amorphous SiO2 with 4.1×10¹⁴ OH/cm², reaction O-[C4H12NSi]* + WCl5 → O-WCl4* + [C4H12NSi]Cl at a full inhibitor layer of bis(dimethylamino)dimethylsilane (bound by SiMe2(NMe2)2 + H* → SiC4H12N* + C2H7N; 2.1 per nm²), less one molecule per cell,, 1.45 nm² supercell, gas pressure 10 Pa; transition-state theory on r²SCAN+rVV10 (remark: not checked against measurements; one patch of a glass that a learned potential made; the reference layer relaxed to a lower form; the slab has a lower form; with estimated vibrations); log10 of the net rate per site in s⁻¹ at 250 °C, ignoring competing reactions -13.6; log10 of the net rate per site in s⁻¹ at 400 °C, ignoring competing reactions -10.7; log10 of the net rate per site in s⁻¹ at 550 °C, ignoring competing reactions -8.9